Computed values

rhombohedral MoReS4 (R3m), at 1.5 GPa by revTPSS → density of electronic states g(E) within roughly 0.2 eV on either side of the Fermi level 0.661 states/eV per atom
cubic LaTiO3 (Pm-3m), -1.2% biaxial strain in the (001) plane by PBEsol → density of electronic states g(E) within roughly 0.2 eV on either side of the Fermi level 0.376 states/eV per atom, energy relative to the unstrained structure 3.997 meV atom⁻¹, mean in-plane stress (negative in compression) -4.605 GPa
SrNbO3 (P4/mbm), +1.6% uniaxial strain along [001], other dimensions held by optB88-vdW → density of electronic states g(E) within roughly 0.2 eV on either side of the Fermi level 0.257 states/eV per atom
trigonal WReS3Se (P3m1) by LDA → density of electronic states g(E) within roughly 0.2 eV on either side of the Fermi level 0.388 states/eV per atom
hexagonal germanium carbide (P-6m2) by r2SCAN+D3(BJ) → density of electronic states g(E) within roughly 0.2 eV on either side of the Fermi level 0.346 states/eV per atom, average electron speed at the Fermi level 10.45 10⁵ m/s, energy relative to the P63/mmc phase 804.6 meV atom⁻¹
cubic Rh2CdSn (Fm-3m), at 7.5 GPa by PBEsol → density of electronic states g(E) within roughly 0.2 eV on either side of the Fermi level 0.586 states/eV per atom, average electron speed at the Fermi level 3.900 10⁵ m/s
Ni3Zn3GaSb (Amm2), -1.2% biaxial strain in the (001) plane by PBEsol → density of electronic states g(E) within roughly 0.2 eV on either side of the Fermi level 0.425 states/eV per atom, energy relative to the unstrained structure 1.774 meV atom⁻¹, mean in-plane stress (negative in compression) -1.691 GPa
hexagonal tungsten carbide (P6_3mc), at the lattice parameters of WN by PBE (remark: doubtful) → density of electronic states g(E) within roughly 0.2 eV on either side of the Fermi level 0.231 states/eV per atom, average electron speed at the Fermi level 3.779 10⁵ m/s
cubic MoFe2Al (Fm-3m) by PBEsol → density of electronic states g(E) within roughly 0.2 eV on either side of the Fermi level 0.884 states/eV per atom, average electron speed at the Fermi level 1.897 10⁵ m/s, spin polarization ratio near the Fermi energy 81.86 %, G_Hill 71.99 GPa, Young's modulus (Voigt–Reuss–Hill average) 196.7 GPa, elastic stiffness c11 288.2 GPa
cubic Laves phase HfV2 by SCAN → density of electronic states g(E) within roughly 0.2 eV on either side of the Fermi level 2.247 states/eV per atom
L11 NiCu (R-3m) by PBE (remark: doubtful) → density of electronic states g(E) within roughly 0.2 eV on either side of the Fermi level 0.839 states/eV per atom, spin polarization ratio near the Fermi energy -29.65 %, maximum atom-resolved spin moment 0.234 μ_B
CsCl-type CuZr by r2SCAN → density of electronic states g(E) within roughly 0.2 eV on either side of the Fermi level 1.341 states/eV per atom, average electron speed at the Fermi level 3.052 10⁵ m/s, maximum atom-resolved spin moment 0.000 μ_B
tetragonal HfNbN2 (P4/mmm), at the lattice parameters of HfVN2 by LDA → density of electronic states g(E) within roughly 0.2 eV on either side of the Fermi level 0.412 states/eV per atom, average electron speed at the Fermi level 8.653 10⁵ m/s
α-Zr (P63/mmc) by rev-vdW-DF2 → density of electronic states g(E) within roughly 0.2 eV on either side of the Fermi level 1.137 states/eV per atom, average electron speed at the Fermi level 3.159 10⁵ m/s
tetragonal Pt2NI (P-4m2) by PBEsol → density of electronic states g(E) within roughly 0.2 eV on either side of the Fermi level 0.443 states/eV per atom, average electron speed at the Fermi level 2.587 10⁵ m/s
cubic IrSn2 (Fm-3m), at 1 GPa by PBEsol → density of electronic states g(E) within roughly 0.2 eV on either side of the Fermi level 0.421 states/eV per atom, average electron speed at the Fermi level 7.749 10⁵ m/s
tetragonal TiWRu2 (P4/mmm) by PW91 → density of electronic states g(E) within roughly 0.2 eV on either side of the Fermi level 0.720 states/eV per atom, average electron speed at the Fermi level 4.459 10⁵ m/s
Sn2Si3C2Ge3 (R3m), +2.4% biaxial strain in the (0001) plane, other dimensions held by PBE → density of electronic states g(E) within roughly 0.2 eV on either side of the Fermi level 0.061 states/eV per atom, energy relative to the unstrained structure 11.89 meV atom⁻¹, mean in-plane stress (negative in compression) 3.892 GPa
trigonal TiSi3C3Sn (P3m1) by rVV10 → density of electronic states g(E) within roughly 0.2 eV on either side of the Fermi level 0.348 states/eV per atom, spin polarization ratio near the Fermi energy 39.76 %, maximum atom-resolved spin moment 0.206 μ_B
tetragonal CeLaFe2Ge2 (P4mm) by MS2 (remark: doubtful) → density of electronic states g(E) within roughly 0.2 eV on either side of the Fermi level 0.728 states/eV per atom
tetragonal Fe5Co3Mn2 (P4/mmm) by LDA → density of electronic states g(E) within roughly 0.2 eV on either side of the Fermi level 1.182 states/eV per atom, spin polarization ratio near the Fermi energy -8.95 %, maximum atom-resolved spin moment 2.585 μ_B
hexagonal ordered Pd2Ge0.5Si0.5 (P-6m2), at 1.5 GPa by revPBE → density of electronic states g(E) within roughly 0.2 eV on either side of the Fermi level 0.501 states/eV per atom
NbPCl (P-6m2) by rev-vdW-DF2 → density of electronic states g(E) within roughly 0.2 eV on either side of the Fermi level 0.480 states/eV per atom
orthorhombic HfNbTi2Si4 (Pmmm), at 2.5 GPa by r2SCAN → density of electronic states g(E) within roughly 0.2 eV on either side of the Fermi level 0.506 states/eV per atom